DFT results

[r2SCAN] 3C-SiC (F-43m) with B on 3.12% of the Si sites (1.5×10²¹ cm⁻³), periodic array of neutral dopants, at the undoped r2SCAN lattice, no spin-orbit coupling (remark: not checked against measurements): energy difference between the valence band edge and the Fermi level (Ev − EF) = 0.158 eV, conduction band minimum relative to the Fermi level = 1.861 eV
[LAK on r²SCAN geometries] Ga-doped Ge (Fd-3m, 8.1×10²⁰ cm⁻³, 1.85 at.% substitutional Ga), periodic array of neutral dopants, at the undoped r2SCAN lattice, no spin-orbit coupling, conduction band edge taken at L (remark: not checked against measurements): energy difference between the valence band edge and the Fermi level (Ev − EF) = 0.354 eV, conduction band minimum relative to the Fermi level = 1.059 eV
[LAK on r²SCAN+rVV10 geometries] 2H-MoS₂ (space group P63/mmc) with As replacing 2.08% of the S atoms (7.7×10²⁰ cm⁻³), bulk layered crystal, periodic array of neutral dopants, at the undoped r2SCAN+rVV10 lattice, no spin-orbit coupling (remark: not checked against measurements): hole Fermi energy (Ev − EF) with the acceptors replaced by host atoms and their holes compensated by jellium = 0.385 eV
[r2SCAN] Si-doped InAs (F-43m, 2.8×10²⁰ cm⁻³, 1.56% of As sites substituted), periodic array of neutral dopants, at the undoped r2SCAN+rVV10 lattice, no spin-orbit coupling (remark: not checked against measurements): hole Fermi energy (Ev − EF) with the acceptors replaced by host atoms and their holes compensated by jellium = 0.115 eV
[LAK on r²SCAN geometries] B-doped Si (Fd-3m, 2.3×10²⁰ cm⁻³, 0.463 at.% substitutional B), periodic array of neutral dopants, at the undoped r2SCAN lattice, no spin-orbit coupling (remark: not checked against measurements): hole Fermi energy (Ev − EF) with the acceptors replaced by host atoms and their holes compensated by jellium = 0.117 eV
[LAK on r²SCAN+rVV10 geometries] 2H-WS₂:V (P63/mmc, 12.5% W-site substitution, [V] = 2.3×10²¹ cm⁻³), bulk layered crystal, periodic array of neutral dopants, at the undoped r2SCAN+rVV10 lattice, no spin-orbit coupling (remark: not checked against measurements): Fermi level depth below the valence band maximum (undoped host, rigid-band approximation, same hole concentration) = 0.759 eV, Fermi-level DOS of the undoped crystal in the rigid-band approximation (RBA) at the same hole density p = 9.1e+21 per eV per cm³
[r2SCAN] Ge-doped InAs (F-43m, 5.6×10²⁰ cm⁻³, 3.12% of As sites substituted), periodic array of neutral dopants, at the undoped r2SCAN+rVV10 lattice, no spin-orbit coupling (remark: not checked against measurements): Fermi level depth below the valence band maximum (undoped host, rigid-band approximation, same hole concentration) = 0.182 eV, Fermi-level DOS of the undoped crystal in the rigid-band approximation (RBA) at the same hole density p = 4.7e+21 per eV per cm³
[TASK on r²SCAN geometries] InP (F-43m) with Si on 3.7% of the P sites (7.3×10²⁰ cm⁻³), periodic array of neutral dopants, at the undoped r2SCAN+rVV10 lattice, no spin-orbit coupling (remark: not checked against measurements): energy difference between the valence band edge and the Fermi level (Ev − EF) = 0.198 eV, conduction band minimum relative to the Fermi level = 1.880 eV